DFT results

Cl as an interstitial at the interface of NiSi(010) on Si(001), 0.84×10¹⁴ per cm²
functional: r2SCAN
remark: another sort of site lies lower; an idealized interface; this method failed its lab check
E(impurity at interface) − E(impurity in bulk Si): -1.74 eV
ΔE_seg (NiSi bulk → interface): -3.38 eV
Schottky barrier height change for electrons relative to the clean interface: -0.07 eV

Se_Si at the graded SiO2/Si(110) interface, 0.8·10¹⁴ at./cm²
functional: r2SCAN
remark: another sort of site lies lower; an idealized interface; this method failed its lab check
E(impurity at interface) − E(impurity in bulk Si): -0.80 eV
dopant-induced potential step at the SiO2/Si interface (positive when SiO2 bands rise relative to Si): 0.13 eV